Calculated properties

Ir5Co4(110) slab (space group I4/mmm), film 11.0 angstroms in thickness by DFT-PBEsol (remark: not the ground state) → specific surface energy 3.16 J m⁻²
Y2Rh2Au(101) slab (space group P4/mbm), film 10.1 angstroms in thickness by hybrid DFT (HSE06) (remark: doubtful: it includes the strain energy of another functional's geometry) → specific surface energy 1.39 J m⁻²
La8PtAu2(110) slab (space group C2/m), film 10.0 angstroms in thickness by BLYP (remark: doubtful: it includes the strain energy of another functional's geometry) → specific surface energy 0.67 J m⁻²
Zn4STe3 (space group I-42m), (100) surface, 8.8 Å film by PBEsol+D3 (remark: doubtful: it includes the strain energy of another functional's geometry) → specific surface energy 0.91 J m⁻²
Sr8Ag (space group I4/mmm), (001) surface, 8.8 Å film by DFT (r2SCAN) → specific surface energy 0.35 J m⁻²
LaPt2Ga (space group P63/mmc), (11-20) surface, 10.9 Å film by DFT-PBEsol → specific surface energy 1.27 J m⁻²
Mg2Pd3Sn2 (space group R3m), (11-20) surface, 6.7 Å film by hybrid DFT (HSE06) (remark: doubtful: it includes the strain energy of another functional's geometry) → specific surface energy 1.01 J m⁻²
HfNiGe (space group P63mc), (11-20) surface, 8.1 Å film by DFT-PBEsol → specific surface energy 2.36 J m⁻²
BaPt2Zn2(100) slab (space group I4/mmm), film 4.3 angstroms in thickness by DFT-PBEsol → specific surface energy 0.99 J m⁻²
La2Y4Sn3O2(101) slab (space group I4/mmm), film 4.6 angstroms in thickness by MS1 (remark: doubtful: it includes the strain energy of another functional's geometry) → specific surface energy 0.92 J m⁻²
TlInF3 (space group I4/mmm), (101) surface, 12.7 Å film by DFT-PBEsol → specific surface energy 0.53 J m⁻²
YScCu2 (space group P4/mmm), (110) surface, 7.0 Å film by PET-OMat-S (machine-learned potential) → specific surface energy 1.02 J m⁻²